Computed values

With DFT-HSE06, we obtain for a (100) slab of SnSi3 in No. 59 (H-passivated thin film, t = 6.0 Å) an ionisation energy of 5.2 eV.
With optPBE-vdW, we obtain for a (001) slab of Ga2NiCa in No. 63 (6.9 Å thick film) a WF of 4.0 eV.